We ran PBE, of the electrons alone on Bi2Te3 in R-3m and found that its refractive index is 4.916 and its birefringence is 1.307. Experiment gives it a refractive index of 9 (at 15000 nm).
We ran r2SCAN, of the electrons alone on P$_2$SeS$_2$ in C2 and found that its refractive index is 2.537 and its birefringence is 0.786.
When Rb$_2$WO$_4$ in C2/m is calculated with r2SCAN, of the electrons alone, at long wavelengths, the refractive index is 1.594 and the birefringence is 0.011.
We ran r2SCAN, of the electrons alone, at long wavelengths on CuGaSi$_2$P$_4$ in Pmn2$_1$ and found that its refractive index is 3.312 and its birefringence is 0.181.
When NbO$_2$F in P3m1 is calculated with r2SCAN, of the electrons alone, the refractive index is 1.954 and the birefringence is 0.434.
When PbO in Ibam is calculated with r2SCAN, of the electrons alone, at long wavelengths, the refractive index is 2.364 and the birefringence is 0.215. In experiments on PbO (litharge, P4/nmm), the refractive index is 2.665. In experiments on PbO (massicot, Pbcm), the size of the birefringence is 0.2.
When Cs$_2$GeF$_6$ in P$\bar{3}$m1 is calculated with r2SCAN, of the electrons alone, at long wavelengths, the refractive index is 1.477 and the birefringence is 0.022.
We ran PBEsol, of the electrons alone, at long wavelengths on NaTh$_2$N$_3$ in Immm and found that its refractive index is 2.790 and its birefringence is 0.189.
When LiBaScF$_6$ in F$\bar{4}$3m is calculated with r2SCAN, of the electrons alone, at long wavelengths, the refractive index is 1.494 and the birefringence is 0.000.
We ran r2SCAN, of the electrons alone, at long wavelengths on CsKSn$_2$O$_3$ in Cm and found that its refractive index is 2.095 and its birefringence is 0.168.
When Li$_2$BeCl$_4$ in Pmn2$_1$ is calculated with r2SCAN, of the electrons alone, at long wavelengths, the refractive index is 1.565 and the birefringence is 0.011.
When LaTiTaO$_6$ in P2$_1$2$_1$2$_1$ is calculated with r2SCAN, of the electrons alone, at long wavelengths, the refractive index is 2.272 and the birefringence is 0.134.